HISS gives a Si substitutional on O in ruthenium dioxide (Pa3̄) (12.5% Si doping) a DOS within ~0.4 eV of E_F of 0.318 states/eV per atom.
HSE06 predicts that Cu₃Sn (P6₃/mmc) has a DOS within ~0.4 eV of E_F of 0.214 states/eV per atom.
BLYP gives a P substitutional on N in Ba₃FeN₃ (P6₃/m) (1 in every 12 substituted) a DOS within ~0.4 eV of E_F of 0.354 states/eV per atom, a total spin magnetic moment of the cell of 0.062 Bohr magnetons and a maximum site-projected spin moment of 1.578 Bohr magnetons.
HSE06 predicts that CsYbS₂ (P6₃/mmc) has a DOS within ~0.4 eV of E_F of 0.592 states/eV per atom.